Calculated properties

tungsten diselenide [P-6m2] / r²SCAN+rVV10 / total magnetic moment per atom 0.00 μB/atom
Ti4GaAlN2 [P-6m2] / linear response in r²SCAN / e-ph coupling parameter λ from the r²SCAN meta-GGA 0.30
KTl2TaSe4 [I-42m] / HSE06 / theoretical smallest direct band-gap energy E_g,dir 2.90 eV
LaRh3B2 [P6/mmm] / r²SCAN / E_form -0.72 eV/atom
RbCaSb [P4/nmm] / r²SCAN+rVV10 / V_zz(Ca) 1.52 10²¹ V/m² / field-gradient asymmetry (V_xx − V_yy)/V_zz at the Ca nucleus 0.00 / highest nuclear quadrupole resonance frequency of calcium-43 0.32 MHz / calcium-43 nuclear quadrupole coupling constant 1.50 MHz
CaPb2As2 [R-3m] / rev-vdW-DF2 / E_form -0.54 eV/atom
calcium scandate [Fd-3m] / r²SCAN / total magnetic moment per atom 0.00 μB/atom
calcium silicon nitride [Cc] / r²SCAN+rVV10 / E_form -1.49 eV/atom
MgAgAl [Amm2] / r²SCAN / integrated solar absorptance A_sol of an optically flat surface 24 % / −ε′/ε″ (300 nm) 1.71 / power reflection coefficient at 300 nm 73 % / daylight transmittance at a film thickness of 10 nm 16 % / 300 nm reflectivity contrast between light polarizations 5 points / intermediate-to-maximum principal plasma frequency ratio 0.96
LiPdH [P4/mmm] / PBEsol / intrinsic resistivity at 300 K 3.8 micro-ohm cm
PdTa2Se5 [Cmcm] / r²SCAN+rVV10 / transport spin polarisation P_t (negative for minority spin) 0.0 % / r.m.s. velocity on the Fermi surface 2.08 10⁵ m/s / ħω_p (minimum over directions) 0.32 eV / ρ_0λ 185.4 10⁻¹⁶ Ω m² / product of bulk resistivity and mean free path along the most favourable axis 82.4 10⁻¹⁶ Ω m² / ρ × λ (worst-case axis) 634.9 10⁻¹⁶ Ω m²
Na2GeS3 [Cmc21] / r²SCAN / mass density 2.38 g cm⁻³ / E_compound − E_competing phases 24 meV atom⁻¹ / atomization energy per atom 3.46 eV/atom [lab value: Na2GeS3 (monoclinic, P21/c): density 2.51 g/cm³]
Li2Mg2O3 [P-3m1] / a calculation of effective masses (r²SCAN on HSE06's structure, without spin-orbit coupling) / mean hole effective mass m_h* 2.41 m0 / m*_DOS,e 0.47 m0 / electron effective mass in the lightest direction 0.43 m0 / m*_e along the heaviest axis 0.51 m0 / vertical energy gap from the conduction band edge to the next band up 2.87 eV / valence-band DOS effective mass 4.93 m0
Cs2ZnF4 [I4/mmm] / r²SCAN+rVV10 / E_form -2.90 eV/atom
tetragonal tantalum oxyphosphate / HSE06 / theoretical band gap 5.55 eV
BiRhO3 [R3c] / HSE06 / theoretical smallest direct band-gap energy E_g,dir 2.36 eV
Ca2GaSbO6 [P21/c] / DD-r²SCANH with spin-orbit coupling / DD-r²SCANH direct–fundamental gap difference E_g,dir − E_g 0.11 eV
RbGaH4 [I4_1/amd] / HSE06 / theoretical smallest direct band-gap energy E_g,dir 5.76 eV
HfPdSi [Pnma] / r²SCAN / total magnetic moment per atom 0.00 μB/atom
PbZrS3 [Pnma] / HSE06 / theoretical smallest direct band-gap energy E_g,dir 1.90 eV
Zr3AlN [Cmcm] / PBEsol, Reuss's bound at 300 K / Reuss lower bound on the bulk modulus at T = 300 K from GGA-PBEsol 138.8 GPa
RbInO2 [I-42d] / r²SCAN / shear modulus 15.4 GPa / Young's modulus of elasticity 41.7 GPa
TlPb2S2Br [C2/m] / r²SCAN+rVV10 / mean atomic volume 28.3 A^3/atom
V3H2 [C2/m] / r²SCAN / theoretical band gap 0.00 eV